Computed values

formula, space group, system, functional, remark, ⁹¹Zr isotropic hyperfine coupling constant [MHz]
monoclinic zirconium oxide, P2_1/c, "complex of a fluorine-on-oxygen substitution and a niobium-on-zirconium substitution, charge +1, spin 1/2, on the O site with 3 Zr at a mean 2.09 Å, about C1 symmetry, nucleus: Zr with 7 O at 2.05 to 2.29 Å, 3.37 Å from the atom with the most spin", DD-PBE0 on HSE06 geometries, hardly checked against measurements for such a metal; the isotropic part is numerically unsure by about 3 MHz; the isotropic part lacks core polarization, -7.31